First-principles data

Formula & Symmetry & Case & Theory & Result \\
\hline
Ta2SrPbO6 & P4/mmm & ε_biax = +0.75% in the (110) plane & PBEsol & volume 13.2 Å³ per atom \\
Ni3LiNa2O6 & P-1 & ε_biax = -3% in the (010) plane & PBEsol & lattice constant a 2.895 Å; lattice constant b 6.180 Å; lattice constant c 6.415 Å; density 4.989 g/cm³; mean distance to the nearest neighbour 1.944 Å; shortest distance from Na to its first shell of neighbours 2.161 Å \\
SnHfS4 & P3m1 & ε_biax = -1% in the (0001) plane & PET-OMat-S+D3(BJ) (machine-learned potential) & volume 21.9 Å³ per atom \\
Ba2PTaO6 & P4/mmm & - & r2SCAN & density 7.093 g/cm³; mean distance to the nearest neighbour 2.158 Å; lattice constant a 4.039 Å; mean distance from the P site to its 6 nearest neighbours 2.083 Å \\